HSE06 hybrid DFT predicts that the (001) surface of Y2SiS [I41/amd] (11.3 Å film) (remark: doubtful: it includes the strain energy of another functional's geometry) has a specific surface energy of 0.8 J m⁻².